Computed values

Task: estimate the LDA result for a sheet of FeBr3 (space group R-3) (2 layers).
Answer: calculated band gap 0.0 eV

Task: estimate the LDA result for the neutral aluminum self-interstitial (Al_i) in Al2NP (space group No. 156) (36-atom cell) (remark: doubtful).
Answer: total spin magnetic moment of the cell 0.331 μB and largest on-site spin moment 0.009 μB